First-principles data

Ag$_{2}$BaZn$_{2}$ (I4/mmm), gallium atom occupying a zinc lattice site, 1/10 substitution by DFT-PBEsol → substitution energy E$_{sub}$ -0.30 eV
Hf$_{2}$Rh$_{3}$Y (P4/mmm) by DFT-PBEsol → density of states N(E) averaged over approximately E$_{F}$ ± 0.4 eV 0.745 states/eV per atom